DFT results

| Compound | Space group | Case | Theory | Result |
|---|---|---|---|---|
| Ta$_2$Cr$_2$C$_3$ | C2/m | wavelength: 555, thickness: 200 | DFT-PBEsol | b* 2; metric chroma (C*) 4; total solar absorptance of a smooth, flat surface 42 %; daylight transmittance at a film thickness of 200 nm 0.00 %; width of the photon-energy interval showing hyperbolic behaviour 0.00 eV; ΔR between polarizations at 555 nm 8 points |
| Sn$_5$SbTe$_4$ | I4/m | wavelength: 633, thickness: 10 | r2SCAN+rVV10 | b* -1; metric chroma (C*) 5; total solar absorptance of a smooth, flat surface 30 %; daylight transmittance at a film thickness of 10 nm 13 %; width of the photon-energy interval showing hyperbolic behaviour 0.00 eV; ΔR between polarizations at 633 nm 2 points |
| LiPdSn | P4/nmm | wavelength: 633, thickness: 10 | r2SCAN+rVV10 | b* 9; metric chroma (C*) 9; total solar absorptance of a smooth, flat surface 33 %; daylight transmittance at a film thickness of 10 nm 33 %; width of the photon-energy interval showing hyperbolic behaviour 0.00 eV; ΔR between polarizations at 633 nm 1 points |
| Ag3O | P-31m | wavelength: 633, thickness: 10 | DFT-PBEsol | b* 1; metric chroma (C*) 5; total solar absorptance of a smooth, flat surface 57 %; daylight transmittance at a film thickness of 10 nm 28 %; width of the photon-energy interval showing hyperbolic behaviour 0.00 eV; ΔR between polarizations at 633 nm 4 points |
| Fe$_8$Al$_3$ | R-3m | wavelength: 633, thickness: 10 | DFT (r2SCAN) | b* 8; metric chroma (C*) 8; total solar absorptance of a smooth, flat surface 38 %; daylight transmittance at a film thickness of 10 nm 26 %; width of the photon-energy interval showing hyperbolic behaviour 0.00 eV; ΔR between polarizations at 633 nm 2 points |
| TiTa$_3$C$_4$ | Pm-3m | wavelength: 1240, thickness: 10 | DFT (r2SCAN) | b* 13; metric chroma (C*) 15; total solar absorptance of a smooth, flat surface 38 %; daylight transmittance at a film thickness of 10 nm 49 %; width of the photon-energy interval showing hyperbolic behaviour 0.00 eV; ΔR between polarizations at 1240 nm 0 points |
| Li$_2$PtIn | F-43m | wavelength: 532, thickness: 10 | DFT-PBEsol | b* 20; metric chroma (C*) 20; total solar absorptance of a smooth, flat surface 23 %; daylight transmittance at a film thickness of 10 nm 52 %; width of the photon-energy interval showing hyperbolic behaviour 0.00 eV; ΔR between polarizations at 532 nm 0 points |
| ZrNb$_3$C$_4$ | R-3m | wavelength: 633, thickness: 10 | DFT (r2SCAN) | b* 4; metric chroma (C*) 8; total solar absorptance of a smooth, flat surface 43 %; daylight transmittance at a film thickness of 10 nm 46 %; width of the photon-energy interval showing hyperbolic behaviour 0.00 eV; ΔR between polarizations at 633 nm 3 points |
| Cu$_3$In | P6$_3$/mmc | wavelength: 633, thickness: 10 | DFT-PBEsol | b* 1; metric chroma (C*) 27; total solar absorptance of a smooth, flat surface 22 %; daylight transmittance at a film thickness of 10 nm 54 %; width of the photon-energy interval showing hyperbolic behaviour 0.00 eV; ΔR between polarizations at 633 nm 7 points |
| Sc$_2$Mo | I4/mmm | wavelength: 633, thickness: 10 | DFT-PBEsol | b* -4; metric chroma (C*) 5; total solar absorptance of a smooth, flat surface 40 %; daylight transmittance at a film thickness of 10 nm 27 %; width of the photon-energy interval showing hyperbolic behaviour 0.00 eV; ΔR between polarizations at 633 nm 14 points |
| Y$_3$GaO | Pnma | wavelength: 555, thickness: 200 | DFT (r2SCAN) | b* 5; metric chroma (C*) 5; total solar absorptance of a smooth, flat surface 53 %; daylight transmittance at a film thickness of 200 nm 0.00 %; width of the photon-energy interval showing hyperbolic behaviour 0.00 eV; ΔR between polarizations at 555 nm 10 points |
| Rb$_3$In$_2$Sb$_2$ | Immm | wavelength: 555, thickness: 200 | DFT-PBEsol | b* -6; metric chroma (C*) 6; total solar absorptance of a smooth, flat surface 67 %; daylight transmittance at a film thickness of 200 nm 0.00 %; width of the photon-energy interval showing hyperbolic behaviour 0.36 eV; ΔR between polarizations at 555 nm 24 points |
| kotulskite (PdTe) | P6$_3$/mmc | wavelength: 800, thickness: 10 | DFT-PBEsol | b* 14; metric chroma (C*) 15; total solar absorptance of a smooth, flat surface 26 %; daylight transmittance at a film thickness of 10 nm 35 %; width of the photon-energy interval showing hyperbolic behaviour 0.00 eV; ΔR between polarizations at 800 nm 14 points |
| CaMg4Zn | Pmma | wavelength: 300, thickness: 10 | DFT-PBEsol | b* 1; metric chroma (C*) 2; total solar absorptance of a smooth, flat surface 20 %; daylight transmittance at a film thickness of 10 nm 27 %; width of the photon-energy interval showing hyperbolic behaviour 0.00 eV; ΔR between polarizations at 300 nm 7 points |
| CaCr$_4$C$_4$ | I4/m | wavelength: 555, thickness: 200 | DFT-PBEsol | b* 6; metric chroma (C*) 9; total solar absorptance of a smooth, flat surface 48 %; daylight transmittance at a film thickness of 200 nm 0.00 %; width of the photon-energy interval showing hyperbolic behaviour 0.00 eV; ΔR between polarizations at 555 nm 1 points |
| NbVCo | Cmcm | wavelength: 555, thickness: 200 | DFT (r2SCAN) | b* -1; metric chroma (C*) 1; total solar absorptance of a smooth, flat surface 37 %; daylight transmittance at a film thickness of 200 nm 0.00 %; width of the photon-energy interval showing hyperbolic behaviour 0.00 eV; ΔR between polarizations at 555 nm 1 points |
| Y5TeSe4 | C2/m | wavelength: 633, thickness: 10 | r2SCAN+rVV10 | b* 44; metric chroma (C*) 44; total solar absorptance of a smooth, flat surface 36 %; daylight transmittance at a film thickness of 10 nm 72 %; width of the photon-energy interval showing hyperbolic behaviour 0.00 eV; ΔR between polarizations at 633 nm 5 points |
| NiAs-type ScTe | P63/mmc | wavelength: 555, thickness: 200 | DFT-PBEsol | b* -1; metric chroma (C*) 5; total solar absorptance of a smooth, flat surface 57 %; daylight transmittance at a film thickness of 200 nm 0.00 %; width of the photon-energy interval showing hyperbolic behaviour 0.00 eV; ΔR between polarizations at 555 nm 2 points |
| LaPdSn | Pnma | wavelength: 800, thickness: 10 | DFT-PBEsol | b* 7; metric chroma (C*) 7; total solar absorptance of a smooth, flat surface 48 %; daylight transmittance at a film thickness of 10 nm 27 %; width of the photon-energy interval showing hyperbolic behaviour 0.00 eV; ΔR between polarizations at 800 nm 9 points |
| La$_3$Au$_2$N | Cmcm | wavelength: 633, thickness: 10 | DFT-PBEsol | b* 19; metric chroma (C*) 21; total solar absorptance of a smooth, flat surface 47 %; daylight transmittance at a film thickness of 10 nm 53 %; width of the photon-energy interval showing hyperbolic behaviour 0.00 eV; ΔR between polarizations at 633 nm 12 points |
| Ti2NbSn | Fm-3m | wavelength: 633, thickness: 10 | DFT-PBEsol | b* 3; metric chroma (C*) 3; total solar absorptance of a smooth, flat surface 41 %; daylight transmittance at a film thickness of 10 nm 18 %; width of the photon-energy interval showing hyperbolic behaviour 0.00 eV; ΔR between polarizations at 633 nm 0 points |
| Sr4Rh3C5 | C2/m | wavelength: 555, thickness: 200 | DFT-PBEsol | b* 0.0; metric chroma (C*) 2; total solar absorptance of a smooth, flat surface 59 %; daylight transmittance at a film thickness of 200 nm 0.00 %; width of the photon-energy interval showing hyperbolic behaviour 0.32 eV; ΔR between polarizations at 555 nm 7 points |
| cubic TaC | - | wavelength: 633, thickness: 10 | DFT (r2SCAN) | b* 29; metric chroma (C*) 29; total solar absorptance of a smooth, flat surface 30 %; daylight transmittance at a film thickness of 10 nm 46 %; width of the photon-energy interval showing hyperbolic behaviour 0.00 eV; ΔR between polarizations at 633 nm 0 points |
| NbVInC | P6$_3$mc | wavelength: 633, thickness: 10 | DFT-PBEsol | b* -4; metric chroma (C*) 4; total solar absorptance of a smooth, flat surface 47 %; daylight transmittance at a film thickness of 10 nm 19 %; width of the photon-energy interval showing hyperbolic behaviour 0.00 eV; ΔR between polarizations at 633 nm 1 points |
| Sc$_2$Ag$_3$ | I4/mmm | wavelength: 633, thickness: 10 | DFT (r2SCAN) | b* 0.0; metric chroma (C*) 1; total solar absorptance of a smooth, flat surface 46 %; daylight transmittance at a film thickness of 10 nm 35 %; width of the photon-energy interval showing hyperbolic behaviour 0.00 eV; ΔR between polarizations at 633 nm 3 points |
| SrErCd$_4$ | P6/mmm | wavelength: 633, thickness: 10 | DFT (r2SCAN) | b* 3; metric chroma (C*) 4; total solar absorptance of a smooth, flat surface 42 %; daylight transmittance at a film thickness of 10 nm 36 %; width of the photon-energy interval showing hyperbolic behaviour 0.00 eV; ΔR between polarizations at 633 nm 6 points |
| Heusler Ni$_2$HfSn | - | wavelength: 555, thickness: 200 | DFT-PBEsol | b* -2; metric chroma (C*) 4; total solar absorptance of a smooth, flat surface 51 %; daylight transmittance at a film thickness of 200 nm 0.00 %; width of the photon-energy interval showing hyperbolic behaviour 0.00 eV; ΔR between polarizations at 555 nm 0 points |
| Lu$_2$AsTe | R-3m | wavelength: 633, thickness: 10 | DFT (r2SCAN) | b* -4; metric chroma (C*) 5; total solar absorptance of a smooth, flat surface 60 %; daylight transmittance at a film thickness of 10 nm 55 %; width of the photon-energy interval showing hyperbolic behaviour 0.44 eV; ΔR between polarizations at 633 nm 5 points |
| Hf$_3$C$_2$O | C2/m | wavelength: 633, thickness: 10 | DFT (r2SCAN) | b* 27; metric chroma (C*) 28; total solar absorptance of a smooth, flat surface 41 %; daylight transmittance at a film thickness of 10 nm 55 %; width of the photon-energy interval showing hyperbolic behaviour 0.00 eV; ΔR between polarizations at 633 nm 21 points |
| Sr2Ni | Pnma | wavelength: 633, thickness: 10 | r2SCAN+rVV10 | b* 1; metric chroma (C*) 1; total solar absorptance of a smooth, flat surface 45 %; daylight transmittance at a film thickness of 10 nm 44 %; width of the photon-energy interval showing hyperbolic behaviour 0.00 eV; ΔR between polarizations at 633 nm 8 points |
| δ-AuSn | - | wavelength: 1550, thickness: 10 | DFT (r2SCAN) | b* 4; metric chroma (C*) 5; total solar absorptance of a smooth, flat surface 23 %; daylight transmittance at a film thickness of 10 nm 16 %; width of the photon-energy interval showing hyperbolic behaviour 0.00 eV; ΔR between polarizations at 1550 nm 0 points |
| C14 Ta$_2$Ni$_3$Si | - | wavelength: 633, thickness: 10 | DFT-PBEsol | b* 1; metric chroma (C*) 1; total solar absorptance of a smooth, flat surface 40 %; daylight transmittance at a film thickness of 10 nm 21 %; width of the photon-energy interval showing hyperbolic behaviour 0.00 eV; ΔR between polarizations at 633 nm 14 points |